Simulation summary

Crystal & Symmetry & Theory & Average volume per atom [Å³ per atom] \\
\hline
Ca2LaZn9 & R-3m, no. 166 & r2SCAN & 18.7 \\